{"compound": "Al-decorated Σ13 [1̄11](431) symmetrical tilt boundary in fcc copper", "system": "Cu-site substitution, solute areal density 3.07 nm⁻²", "method": "LAK + Landauer transport", "remark": "the same calculation in r2SCAN missed its lab check on pure metals' clean boundaries; may not be converged", "added area-specific resistance vs. the undoped boundary [fΩ m²]": 0.053, "resistance-area product [fΩ m²]": 0.199, "mean probability of electron backscattering at the interface [%]": 18.7, "Landauer conductance per unit area [×10¹⁵ S/m²]": 0.9387}
{"compound": "atomic Cl adsorbed on AlN(10-10), with one NH2 on each top Al and one H on each top N", "system": "coverage 1.08 per nm²", "method": "r2SCAN+rVV10", "remark": "not checked against measurements", "electronic adsorption energy ΔE_ads, exothermic negative [eV]": -1.70, "E_ads (vs. ½ Cl₂) [eV]": -0.39}
{"compound": "NiCp2 adsorbed on Ni/Si-terminated NiSi(010) (axes b < a < c)", "method": "rev-vdW-DF2", "shortest C-Si distance (adsorbate C, surface Si) [Å]": 1.95, "maximum C-C bond length within the adsorbate [Å]": 1.56, "longest intra-adsorbate Ni-C bond length [Å]": 2.16}
{"compound": "Ge-substituted perovskite SrTiO₃ (1 Ge on Ti sites per 8 formula units)", "system": "space group R3̄, zero stress, pseudocubic axes with a ≤ b ≤ c", "method": "LDA", "remark": "not checked against measurements; functionals disagree on whether it's polar; its symmetry isn't settled; omits the quantum motion that keeps real SrTiO3 non-polar; includes local shifts around the defects", "point-charge polarization with formal ionic charges [μC/cm²]": 0.0}
{"compound": "SiFCH₃ adsorbed on Si-terminated PtSi(011) (axes b < a < c)", "method": "optB88-vdW//rev-vdW-DF2", "remark": "the same calculation in rev-vdW-DF2 missed its lab check", "reaction energy of formation from gaseous CH₄, SiH₄, HF and H₂ [eV]": -1.55}
{"compound": "gas-phase reaction BMe2(nPr) → BMe2 + nPr", "method": "r2SCAN-D4//PBE0-D3(BJ)", "remark": "not checked against measurements", "bond dissociation enthalpy at 298 K [kJ/mol]": 383.8}
{"compound": "amorphous Ga-Zn oxide (Ga:Zn = 2:1)", "system": "O atom (bonded to 2 Ga and 2 Zn; 2.98 Å from the defect) at interstitial H (charge -1; as H on metal; nearest metals Ga at 1.6 Å, Ga at 2.1 Å, Ga at 2.9 Å, Zn at 3.1 Å and Zn at 3.2 Å)", "method": "r²SCAN", "remark": "not checked against measurements; a learned potential made the glass; usually not the lowest form at this charge; includes a lasting rearrangement of the glass; without the cell's charged background, about 0.2 eV higher per unit of positive charge; with the core hole its sign may differ", "initial-state ΔBE(O 1s) vs. the O mean in the defect-free film [eV]": -0.06, "initial-state contribution to the O 1s binding energy shift, referenced to the same atom with no defect present [eV]": -0.16}
{"compound": "gaseous AlCl2(OtBu)", "system": "name: (tert-butoxo)dichloroaluminium", "method": "ωB97M-V//ωB97X-D3(BJ)", "remark": "not checked against measurements", "vertical ionisation energy (VIE) [eV]": 10.52, "adiabatic ionization energy (AIE) [eV]": 9.64, "AEA [eV]": 0.79, "E(neutral) − E(anion) at the anion's equilibrium geometry [eV]": 2.18}
{"compound": "isolated Fe⁰–Hf⁰ atom pair", "system": "lowest-lying state found, central collision (b = 0), energy in the centre-of-mass frame", "method": "scalar-relativistic PBE0", "remark": "not checked against measurements", "distance of closest approach at 300 eV [Å]": 0.833, "distance of closest approach at 1000 eV [Å]": 0.632, "distance of closest approach at 3000 eV [Å]": 0.4583}
{"compound": "nickel digermanide (NiGe₂)", "space_group": "Cmce, No. 64", "system": "DFT structure at the r2SCAN level, a axis longest and c shortest", "method": "r²SCAN", "product of bulk resistivity and electron mean free path for current along a, with constant mean free path [×10⁻¹⁶ Ω m²]": 20.7, "ρ₀λ product along b (constant mean free path approximation) [×10⁻¹⁶ Ω m²]": 10.5, "ρλ along the c axis at constant λ [×10⁻¹⁶ Ω m²]": 10.3, "ρ·λ (constant-MFP model, with ρ taken as 3/Tr σ) [×10⁻¹⁶ Ω m²]": 12.5}
{"compound": "zircon-type hafnium silicate", "system": "La_Hf", "method": "HSE06", "shortest La–O bond length, q = 0 [Å]": 2.28, "off-centre displacement of the La atom at charge 0 [Å]": 0.01, "shortest La–O bond length, q = -1 [Å]": 2.29, "off-centre displacement of the La atom at charge -1 [Å]": 0.01}
{"compound": "gas-phase dissociative ionization e⁻ + MoCpCl(CO)3 → MoCp(CO)3⁺ + Cl + 2 e⁻", "method": "PBE0-D3(BJ)//ωB97X-D3(BJ)", "remark": "not checked against measurements", "E_th (thermochemical, 0 K) [eV]": 10.44}
{"compound": "pristine α-Al₂O₃(0001)", "system": "N atom (bonded to H and 2 Si, and to Al of the surface) of intact adsorbed SiMe3(NHSiMe3), adsorbed at an areal density of 0.73/nm²", "method": "HSE06 ΔSCF on r2SCAN+rVV10 geometries", "remark": "not checked against measurements", "core-level N 1s binding-energy shift (relative to N bonded to H and 2 Si in gaseous SiMe3(NHSiMe3)) [eV]": 1.30}
{"compound": "wurtzite AlN doped with B (8.33% of all cation sites), with the dopants filling adjacent c-planes in sequence", "system": "no applied stress or strain, modeled with an Al₄₄B₄N₄₈ cell", "method": "PBEsol", "remark": "not checked against measurements", "unit-cell dimension a [Å]": 3.079, "unit-cell edge c [Å]": 4.912}
{"compound": "(010)-oriented monoclinic HfO₂ between two (001)-oriented TiN electrodes with O added at an areal density of 3.7 nm⁻²", "system": "O atom (bonded to 3 Hf at 2.07 to 2.27 Å; 2.3 Å from the defect's centre; 4.7 Å into the monoclinic HfO2(010) from the electrode's outer plane) at an O vacancy (4.3 Å into the monoclinic HfO2(010) from the electrode's outer plane) in a stack", "method": "r2SCAN ΔSCF", "remark": "atoms' shifts narrowly missed their lab check; one small model of the interface; includes a wider rearrangement of the stack; the shift's zero is unsure by a few tenths of an eV", "O 1s XPS chemical shift relative to the average binding energy 3–5.5 Å from the metal electrode in defect-free monoclinic HfO₂(010) [eV]": 0.03}
{"compound": "amorphous InGaZnO_x (In/Ga/Zn molar ratio 1/1/4)", "system": "O atom (bonded to 1 Ga and 3 Zn; 3.62 Å from the defect) at interstitial H (charge +1; as a hydroxyl; nearest metals Zn at 2.3 Å, Zn at 2.4 Å, Zn at 2.4 Å, In at 2.5 Å and Zn at 2.6 Å)", "method": "LAK on r2SCAN geometries", "remark": "such values missed their lab check; a learned potential made the glass; includes a lasting rearrangement of the glass", "nuclear quadrupole coupling constant C_Q of ¹⁷O [MHz]": -1.58}
{"compound": "conversion of adsorbed Mo(NH₃)F₄ to adsorbed Mo(NH₂)(HF)F₃ on Mo/N-terminated β-Mo₂N(001)", "method": "optB88-vdW//rev-vdW-DF2", "remark": "this method puts whole depositions too far uphill", "reaction energy relative to isolated adsorbed species, without coadsorbate interactions [eV]": 0.84}
{"compound": "H₂ on Si-terminated tetragonal MoSi₂(112)", "method": "r2SCAN+rVV10//rev-vdW-DF2", "remark": "the same calculation in rev-vdW-DF2 missed its lab check on binding energies", "harmonic Gibbs free energy of adsorption at 10 Pa and 200 °C [eV]": 0.64, "harmonic Gibbs free energy of adsorption at 10 Pa and 300 °C [eV]": 0.77, "harmonic Gibbs free energy of adsorption at 10 Pa and 400 °C [eV]": 0.90}
{"compound": "amorphous InGaZnO4 (cooled at 3 K/ps)", "system": "O atom (bonded to 2 In and 1 Ga; 3.87 Å from the defect) at an O vacancy holding two H (charge 0; as two H on metals; the missing O was bonded to 2 In and 1 Zn; nearest metals In at 2.0 Å, In at 2.1 Å, Zn at 2.2 Å, Ga at 2.9 Å and Zn at 3.3 Å)", "method": "r²SCAN", "remark": "such values missed their lab check; a learned potential made the glass", "nuclear quadrupole coupling constant C_Q of ¹⁷O [MHz]": 6.30, "asymmetry parameter η of the electric field gradient tensor": 0.12}
{"compound": "amorphous In-Ga-O with In:Ga = 3:1", "system": "In atom (neighbours O at 2.08, 2.13, 2.18, 2.28, 2.29 and 2.30 Å; nearest metal In at 3.26 Å; 4.43 Å from the defect) at an O vacancy (charge +1; the missing O was bonded to 2 In and 2 Ga; nearest metals Ga at 1.8 Å, Ga at 2.2 Å, In at 2.5 Å, In at 2.6 Å and In at 3.6 Å)", "method": "HSE06 on r2SCAN geometries", "remark": "not checked against measurements; a learned potential made the glass; it may ionize in a larger cell; this method's Ga and In couplings were 30 to 70% too small in two measured radicals; the isotropic part lacks core polarization; this form is never the stable one in HSE06", "isotropic hyperfine parameter a for In-115 [MHz]": 85.0, "principal ¹¹⁵In hyperfine coupling constant of least magnitude [MHz]": 84.0, "¹¹⁵In hyperfine coupling tensor principal component (intermediate in magnitude) [MHz]": 84.0, "principal value of A(¹¹⁵In) with the largest magnitude [MHz]": 88.0}
{"compound": "bare Ru(0001) surface", "system": "band of the in-plane vibration of H bonded to three Ru (the lower in wavenumber of 2 such; one mode per cell) at the reacting site before the step Me* + H* → CH4 (earlier: CH4 dissociates at a bond to H), 1.0 nm² surface cell", "method": "r2SCAN+rVV10", "remark": "such values missed their lab check in r2SCAN+rVV10", "harmonic wavenumber [cm-1]": 763, "harmonic frequency with H replaced by D [cm-1]": 541}
{"compound": "amorphous InGaZnO_x (In/Ga/Zn molar ratio 1/1/2)", "system": "Zn atom (neighbours O at 1.96, 1.98, 1.99 and 2.07 Å; nearest metal In at 2.98 Å; 2.23 Å from the defect) at an O vacancy (charge +1; the missing O was bonded to 1 Ga and 3 Zn; nearest metals Ga at 1.8 Å, Zn at 2.1 Å, Zn at 2.2 Å, Zn at 2.2 Å and In at 2.9 Å)", "method": "HSE06 on r2SCAN geometries", "remark": "a learned potential made the glass; it may ionize in a larger cell; this form is never the stable one in HSE06", "N_s↑ − N_s↓ in the atom's PAW sphere [electrons]": 0.005, "atomic p spin population (PAW sphere) [electrons]": 0.005, "d spin density integrated over the atom's PAW sphere [electrons]": 0.007}
{"compound": "silicon nitride (Si₃N₄)", "space_group": "P6₃/m, No. 176", "system": "β-Si₃N₄ structure, equibiaxial tensile strain in the (112̄0) plane, out-of-plane lattice relaxed", "method": "r²SCAN", "true stress averaged over the two in-plane directions at ε_biax = 0.8% [GPa]": 3.99, "true stress averaged over the two in-plane directions at ε_biax = 2% [GPa]": 9.68, "true stress averaged over the two in-plane directions at ε_biax = 4% [GPa]": 18.3, "true stress averaged over the two in-plane directions at ε_biax = 6% [GPa]": 25.9, "true stress averaged over the two in-plane directions at ε_biax = 8% [GPa]": 32.4, "true stress averaged over the two in-plane directions at ε_biax = 10% [GPa]": 38.0}
{"compound": "aniline adsorbed on 4H-SiC(0001), with one H on each top Si atom", "system": "coverage 1.02 per nm², intact", "method": "RPBE-D3//r2SCAN+rVV10", "remark": "not checked against measurements", "electronic adsorption energy ΔE_ads, exothermic negative [eV]": -0.46}
{"compound": "zinc-blende GeSi", "system": "Ru_Ge", "method": "DD-RSH-CAM", "remark": "less sure for a partly filled d or f shell; a charge may not be stable", "acceptor ionization energy (0/1-) [eV]": 0.89, "(0/1-) CTL below the CBM [eV]": 0.11}
{"compound": "CNH₂(ads) → CNH(ads) + H(ads) on Al-terminated θ-phase CuAl₂(001)", "method": "harmonic transition-state theory on r2SCAN+rVV10//rev-vdW-DF2", "remark": "the same calculation in rev-vdW-DF2 missed its lab check on barriers", "log10 k_fwd (s⁻¹) at 200 °C": 0.6, "log10 k_fwd (s⁻¹) at 300 °C": 2.8, "log10 k_fwd (s⁻¹) at 400 °C": 4.4, "log10 of the reverse rate constant in s⁻¹ at 300 °C, per site at unit coverages": 3.7}
{"compound": "Si-Si bond oxidation by Cl₂ in water (silicon cluster model Si(SiH₃)F₂-SiH₃)", "system": "stepwise oxidation mechanism, 3 additional explicit waters, etchant concentration 1 mol/L", "method": "ωB97M-V/SMD//B3LYP-D4", "remark": "this method missed its lab check", "electronic energy of the entrance-channel complex relative to the separated-reactant asymptote [kJ/mol]": -34.7, "ΔE_el(separated reactants → TS1, Si–O formation + H transfer) [kJ/mol]": -3.2, "relative electronic energy of the adduct intermediate (separated reactants set to zero) [kJ/mol]": -29.3, "electronic energy of the second transition state relative to the separated reactants (Si-Cl forms, Si-Si breaks and Cl-Cl breaks) [kJ/mol]": -4.6, "electronic energy of the post-reaction complex with respect to the separated reactants [kJ/mol]": -477.2}
{"compound": "one adsorbed Ir atom at an A-type step (square microfacet) of Ir(111) with an alternating Ir–Sb step edge", "method": "r2SCAN+rVV10", "remark": "the adatom is metastable, as it's lower once it enters or rearranges the surface; the added element's arrangement is assumed", "first-neighbour Ir distance at the step foot [Å]": 2.52, "q_B at the foot of the step [e]": -0.19, "absolute Hirshfeld spin magnetic moment at the base of the step [μ_B]": 0.00}
{"compound": "amorphous InGaZnO_x (In/Ga/Zn molar ratio 10/1/1)", "system": "H atom (neighbours In at 1.93 Å (which has 4 O), In at 1.97 Å (4 O); nearest O at 2.88 and 2.90 Å) at an O vacancy holding two H (charge +2; as one H on metal and a hydroxyl; the missing O was bonded to 3 In and 1 Zn; nearest metals In at 1.9 Å, In at 2.3 Å, Zn at 2.6 Å, In at 2.8 Å and In at 3.4 Å)", "method": "r²SCAN", "remark": "such values missed their lab check, which had only other elements; a learned potential made the glass", "²H QCC (C_Q) [MHz]": 0.051, "asymmetry parameter η of the electric field gradient tensor": 0.15}
{"compound": "reaction 2 IrSi(s) + SiH2I2(g) → 1/2 Ir4Si5(s) + 1/2 SiI4(g) + H2(g)", "method": "RPBE//rev-vdW-DF2", "remark": "not checked against measurements", "reaction energy (electronic) [eV]": -0.20, "reaction free energy at 200 °C with each gas at 1 bar [eV]": -0.32, "reaction free energy at 300 °C with each gas at 1 bar [eV]": -0.35, "reaction free energy at 400 °C with each gas at 1 bar [eV]": -0.37}
{"compound": "BH₃ on α-cristobalite SiO₂(101) with 2.4 trimethylsiloxy and 2.4 OH groups per nm²", "system": "coverage 0.61 per nm², reacted: BCH6 (with CH3 from the surface, on Si)", "method": "r2SCAN+rVV10", "remark": "not checked against measurements; one of several forms of this termination; counts from the monomer, though the vapour can be largely dimers; other products may be lower", "ΔE_ads, reactive, from the gas phase (exothermic < 0) [eV]": -0.91}
{"compound": "a-Ta₂O₅", "system": "reaction Ta-O + H2O → Ta-OH + H-O of one molecule with one Ta-O bond, at the saddle point of the reaction at a single typical 2.05 Å bond, target Ta 6-fold coordinated by O, leaving O 3-fold by Ta at 108° and 124° to the bond", "method": "r2SCAN+rVV10", "remark": "a learned potential made the glass; other bonds change too; the attacked bond doesn't fully break; a higher saddle may lie on the way", "atoms-in-molecules (AIM) charge on the Ta undergoing attack [e]": 2.91, "leaving O Bader charge [e]": -1.32, "net atomic charge of the molecule's O from Bader analysis [e]": -1.27, "partial charge (Bader) on the transferred H [e]": 0.64}